SiO₂ (amorphous, surface OH: 4.1 nm⁻²), band of the antisymmetric C-H stretch of CH3 bonded to C (4 modes per cell) at the reacting site after the step O-H* + SiMe3(NEt2) → O-SiMe2(NEt2)* + CH4, A_cell = 1.5 nm² | rev-vdW-DF2 (remark: one small patch, and a learned potential made the glass; the product may have lower forms) | mean length of the stretching bonds 1.101 Å